crystal	symmetry	system	theory	remark	result
Cl on O's site in amorphous In-Zn oxide (In:Zn = 2:1)	-	-	HISS	a learned potential made the glass; not checked against measurements	SD over sites of the energy of incorporation from ½Cl$_{2}$ into an existing oxygen vacancy (charge +2 before, +1 after, Fermi level at the conduction band edge) 1.18 eV
the gas-phase dissociative ionization e⁻ + GeH2(NMe2) → GeH2 + NMe2⁺ (rearranged) + 2 e⁻	-	-	B2GP-PLYP-D3(BJ)//ωB97X-D3(BJ)	not checked against measurements	0 K thermochemical limit for the reaction 7.92 eV
OH-terminated amorphous SiO$_{2}$ (4.1 OH nm⁻²)	-	band of the antisymmetric Si-Cl stretch of Cl bonded to Si (one mode per cell) at the reacting site before the step O-H* + O-Si(nPr)Cl2* → (O)2Si(nPr)Cl* + HCl (earlier: Si(nPr)Cl3 binds at O-H and loses Cl as HCl), cell covering 1.5 square nanometres	r2SCAN+rVV10	such values missed their lab check in r2SCAN+rVV10; one small patch, and a learned potential made the glass	harmonic wavenumber 578 cm-1; ν̃_harm with H replaced by ²H 572 cm-1
AlN(10$\bar{1}$0) passivated with one OH group on every outermost Al and one H atom on every outermost N	-	band of the antisymmetric Al-N stretch of NH bonded to three Al (one mode per cell) at the reacting site after the step O-H* + HfCl4 → O-HfCl3* + HCl, cell covering 0.9 square nanometres	r2SCAN+rVV10	the product may have lower forms	harmonic wavenumber 687 cm-1
a shorted capacitor of polar (Pca21) ZrO2 (001) between Mo(110) electrodes	-	8 cation planes thick, bcc Mo strained to fit the film, abrupt single-domain model, polarization counted from cubic fluorite, with 1/2 O added for each outermost cation at its top interface, polarized away from the top interface, planes counted from the interface that the polarization points away from	r2SCAN+rVV10	not checked against measurements	average cation charge from Bader analysis in cation layer 7 2.67 e; average cation charge from Bader analysis in cation layer 8 2.27 e
reaction Hf(NH3)CpCl* → Hf(NH2)CpCl* + H* on Hf/N-terminated HfN(100)	-	-	harmonic transition-state theory on rev-vdW-DF2	this method missed its lab check on barriers; the barrier may be too low, as DFT didn't follow the whole path	log10 of the forward rate constant in s⁻¹ at 200 °C 7.3; log10 of the forward rate constant in s⁻¹ at 300 °C 8.3; log10 of the forward rate constant in s⁻¹ at 400 °C 9.0; log10 of the reverse rate constant in s⁻¹ at 300 °C, per site at unit coverages -7.6
Al_Hf point defect close to the interface of amorphous HfO$_{2}$ on amorphous InGaZn$_{4}$O$_{7}$	-	distance to interface 1 = 1.0 Å, in a-HfO$_{2}$, O coordination number 5	HSE06 hybrid DFT	one site in one model; shallow levels aren't counted	most stable defect charge state with the Fermi energy at the amorphous InGaZn$_{4}$O$_{7}$ valence-band edge 1 e; stable charge state at the CBM of amorphous InGaZn$_{4}$O$_{7}$ -1 e
elementary step *CH$_{3}$OH → *CH$_{3}$O + *H on Ru(0001) in the presence of 1.9 adsorbed MeCp per nm²	-	1.59 nm² of surface per periodic cell	rev-vdW-DF2	not checked against measurements	Δ$_{r}$E for separately adsorbed species -0.83 eV
the reaction Cu(CF2C(O)CHC(CF3)O)(hfac)* → Cu(hfac)* + CF2C(O)CHC(CF3)O* on Al/Cu-terminated η2-CuAl(001) (axes b < c < a)	-	hfac: hexafluoroacetylacetonate	r2SCAN+rVV10//rev-vdW-DF2	the same calculation in rev-vdW-DF2 missed its lab check; the barrier may be too low, as DFT didn't follow the whole path	forward barrier E$_{a}$,fwd, referenced to the adsorbed reactant 0.19 eV
V_Si near the SiO$_{2}$/Si(111) interface	-	8.0 Å into the Si from interface 1, at a site bonded to 4 Si	HSE06 hybrid DFT	one site in one model; this method missed its lab check	a$_{iso}$ (29Si, atom with the most spin, q = +1) -247.5 MHz
extra iridium atom in compacted amorphous SiO$_{2}$	-	q = 0, average of the lowest-energy sites of the cells	r2SCAN meta-GGA	not checked against measurements; the glass is a bond-switching model	formation energy in the Ir-rich limit (bulk Ir reference) 4.77 eV; dissolution energy with respect to a free Ir atom -2.34 eV
tetragonal HfO$_{2}$ (P42/nmc) whose cation sites are 6.25% Y and 3.12% Ce and whose O sites are 1.56% vacant for charge compensation	-	fully relaxed, single Hf$_{29}$Y$_{2}$CeO$_{63}$ SQS	r2SCAN+rVV10	the tetragonal cell is distorted, and is tetragonal only on average	mean Born charge of yttrium 3.96 e; mean Born charge of hafnium 5.23 e; mean Born charge of cerium 5.25 e; mean Born charge of oxygen -2.62 e
reaction Rh(hfac)(CO)* → Rh(hfac)* + CO* on Rh(100)	-	hfac: hexafluoroacetylacetonate	RPBE//rev-vdW-DF2	this method puts whole depositions too far uphill; a bond is so stretched that an adsorbate may be little more than its pieces	Δ$_{r}$E for separately adsorbed species 0.26 eV
amorphous phase of HfSiO$_{4}$	-	reaction Si-O + HCl → Si-Cl + H-O of one molecule with one Si-O bond, lowest obtained in a survey of bonds of the same type	rev-vdW-DF2 on r2SCAN+rVV10 geometries	the same calculation in r2SCAN+rVV10 missed its lab check on reaction energies; a learned potential made the glass; the search is unsure in glasses with a metal; the attacked bond doesn't fully break	energy of the product minus that of the free molecule plus the empty glass -0.48 eV
bare Si(111), with adatoms and rest atoms (2×2)	-	C atom (bonded to 3 H and Si; C-Si 1.85 Å; one of 2 alike) of intact adsorbed SiMe3(NMe2), θ = 0.65 nm⁻²	r2SCAN+rVV10	the real surface's full reconstruction is left out	internuclear distance of the carbon-hydrogen bond 1.09 angstrom; height above the topmost non-hydrogen atom of the adsorbate-free surface 2.4 angstrom
the product complex of the gas-phase protolysis AlH2F + H2 → AlH3 + HF	-	singlet	PBE0-D3(BJ)//ωB97X-D3(BJ)	not checked against measurements	ΔH(298 K) relative to separated reactants 132.5 kJ/mol
a-InZnO (In:Zn = 1:5)	-	H atom (of a hydroxyl; nearest O at 0.969 and 2.07 Å; its O has Zn at 1.97 Å (which has 5 O), Zn at 2.05 Å (5 O), Zn at 2.09 Å (5 O)) at interstitial H (charge +1; as a hydroxyl; nearest metals Zn at 2.4 Å, Zn at 2.5 Å, Zn at 2.5 Å, Zn at 2.6 Å and Zn at 2.6 Å)	HSE06 on r2SCAN geometries	such values missed their lab check, which had only other elements; a learned potential made the glass; includes a lasting rearrangement of the glass	²H quadrupolar coupling constant (C_Q) 0.282 MHz; EFG asymmetry parameter η 0.03
diffusion of the pair of substitutional Mn and a vacancy on Rh sites in bulk CsCl-type RhAl	-	-	RPBE	not checked against measurements	migration activation energy 3.22 eV
BP (F-43m) with S on 6.25% of the P sites (2.7×10²¹ cm⁻³)	-	periodic array of neutral dopants, at the undoped r2SCAN lattice, no spin-orbit coupling	LAK on r2SCAN geometries	the same calculation in HSE06 missed its lab check	theoretical E$_{g}$(doped) − E$_{g}$(undoped), taken between host-like band edges 0.005 eV
reaction AlI3* → AlI2* + I* on Al-terminated θ-CuAl2(001) precovered with 15.7 Al per nm²	-	1.46 nm² of surface per periodic cell	r2SCAN+rVV10//rev-vdW-DF2	the same calculation in rev-vdW-DF2 missed its lab check on clean surfaces' barriers	transition-state energy relative to the gas-phase reactant -1.94 eV
one He atom on free-standing graphene with a divacancy whose 4 rim atoms each carry one H	-	-	rev-vdW-DF2 on r2SCAN+rVV10 geometries	r2SCAN+rVV10 missed its lab check on the few such cases measured; partly strain, at r2SCAN+rVV10's lattice constant	relative energy of the membrane-crossing TS (free gas + sheet = 0) 1.88 eV; energy difference between the permeation transition state and the physisorbed state 1.91 eV
amorphous phase of GeO$_{2}$	-	reaction Ge-O + HCl → Ge-Cl + H-O of one molecule with one Ge-O bond, one scissile bond of 1.75 Å selected for a low-lying transition state, with 4 O around the target Ge and 2 Ge around the leaving O, whose other bond is at 119° to it	PBE0-D3(BJ) on r2SCAN+rVV10 geometries	a learned potential made the glass	theoretical band gap E$_{g}$ at Γ of the pristine host (no molecule present) 6.01 eV; theoretical supercell band gap at Γ with the unreacted molecule nearby 5.38 eV; theoretical supercell band gap at Γ in the product state 5.87 eV
aqueous [NbO(C$_{10}$H$_{13}$N$_{2}$O$_{8}$)(H$_{2}$O)] complex	-	pentagonal bipyramidal, singlet, ligand bound by 2 amine N and 3 carboxyl O, protonated at carboxyl O; ligand, in any protonation state: ethylenediaminetetraacetate	B3LYP-D4/C-PCM with 12 explicit outer waters	-	mean coordination bond length ⟨Nb–O(carboxyl)⟩ 2.096 angstrom; mean niobium–amine nitrogen bond length 2.398 angstrom; average niobium–oxo bond length 1.754 angstrom; average niobium–water bond length 2.087 angstrom; number of H-bonds donated to outer-shell waters 2; H-bond count with outer waters (solute as acceptor) 6
a shorted capacitor of polar (Pca21) Hf0.5Zr0.5O2 (111) between Pt(111) electrodes	-	6 cation planes thick, ordered alloy, fcc Pt strained to fit the film, abrupt single-domain model, polarization counted from cubic fluorite, with 1/2 O added and 1/2 H added for each outermost cation at its top interface, polarized away from the top interface	LDA on r2SCAN+rVV10 geometries	the same calculation in HSE06 missed its lab check; an electrode reconstructed	electron barrier height for polarization directed away from the interface 2.52 eV; n-type Schottky barrier with polarisation pointing towards the interface 2.02 eV; φ$_{Bp}$ at the interface where P points from the electrode into the film 1.44 eV; hole injection barrier at the electrode to which the polarization points 1.94 eV
decomposition of AlH(CH$_{3}$)$_{2}$* to Al(CH$_{3}$)$_{2}$* + H* on Al/Ni-terminated NiAl(110) preloaded with 3.7 (Cp)/nm²	-	1.64 nm² of surface per periodic cell	RPBE//rev-vdW-DF2	this method puts whole depositions too far uphill; the layer rearranges into a higher form than its reference, and a lower one may exist; an adsorbed state may be short-lived	Δ$_{r}$E for separately adsorbed species 0.17 eV
theta-Al$_{2}$O$_{3}$	C2/m	complex of a nitrogen substitutional on oxygen and a nitrogen substitutional on oxygen, ground-state structure at each charge state q	HSE06 hybrid DFT	its two charges lie on unlike sites or axes; not checked against measurements	CTL (+2/0) referenced to the valence band edge, cell volume changed hydrostatically by -1.5% 1.519 eV; CTL (+2/0) referenced to the valence band edge, cell volume changed hydrostatically by +1.5% 1.581 eV; defect level E(+2/0) − E$_{v}$, (001) biaxial strain of -2% 1.728 eV; defect level E(+2/0) − E$_{v}$, (001) biaxial strain of +2% 1.402 eV; ε(+2/0) − E$_{VBM}$ under [100] uniaxial stress at -1% strain 1.640 eV; ε(+2/0) − E$_{VBM}$ under [100] uniaxial stress at +1% strain 1.460 eV
Mo(N(CH$_{3}$)$_{2}$)4 adsorbed on Mo(321) at a precoverage of 5.4 Al per nm²	-	1.67 nm² of surface per periodic cell	r2SCAN+rVV10//rev-vdW-DF2	the same calculation in rev-vdW-DF2 missed its lab check on clean surfaces; an adsorbed state may be short-lived; the clean surface was searched harder than the layer	ΔE$_{ads}$ relative to the clean surface (positive = weaker adsorption) 1.77 eV
MgZnSe$_{2}$	P$\bar{4}$m2	nickel substitutional on zinc, ordered alloy	r2SCAN+rVV10 with HSE06 band edges	this method missed its lab check on levels	E$_{ZPL}$ (hole capture, initial charge -1) 2.29 eV; Franck–Condon shift for hole capture at charge -1 0.23 eV; avg. phonon energy (h⁺ capture at q = -1) 32 meV; lower bound on the Huang–Rhys factor S for hole capture in charge state -1 7.1; classical activation energy for non-radiative capture of a hole by the defect with charge -1 4.62 eV; luminescence band width at 300 K for capture of a hole by the defect with charge -1 0.27 eV
H/Ge(001)-(2×1), H-covered everywhere but the reaction site	-	reaction F* + H* → HF(g) (recombinative desorption) at facing atoms of two dimer rows (Ge-F and Sn-H), cell cross-section 2.56 nm² parallel to the surface	rev-vdW-DF2//r2SCAN+rVV10	r2SCAN+rVV10 missed its lab check on barriers; a state with two lone dangling bonds may have a lower, spin-polarized form	activation energy 1.47 eV; E$_{b}$,rev referenced to the adsorbed products 0.44 eV; energetic span δE, max(E$_{j}$ − E$_{i}$) with state j after state i, desorption included 1.54 eV
the reaction SiH3N(CH3)2* → SiH2N(CH3)2* + H* on Si-terminated PtSi(011) (axes b < a < c) precovered with 3.8 CH3 per nm²	-	1.58 nm² cell	harmonic transition-state theory on optB88-vdW//rev-vdW-DF2	the same calculation in rev-vdW-DF2 missed its lab check on clean surfaces' barriers; any barrier to entering the layer is left out; may be too fast, as any rise to the separated fragments isn't counted	log10 of the unblocked reaction probability per gas-surface encounter at 300 °C (no blocking by the layer) -1.1
single Ag adatom at a type-A step edge (square microfacet) of Ni(111)	-	-	r2SCAN+rVV10	-	total-energy difference, adatom at the base of the step minus adatom on the terrace -0.632 eV
a-InGaZnO (In:Ga:Zn = 2:1:3)	-	O atom (bonded to 2 In and 2 Zn; 3.79 Å from the defect) at an O vacancy holding two H (charge +2; as one H on metal and a hydroxyl; the missing O was bonded to 3 In and 1 Zn; nearest metals In at 2.0 Å, Zn at 2.3 Å, In at 2.4 Å, In at 2.8 Å and Zn at 2.8 Å)	r2SCAN meta-GGA	such values missed their lab check; a learned potential made the glass	¹⁷O NMR quadrupolar coupling parameter C_Q 3.35 MHz; EFG asymmetry parameter η 0.27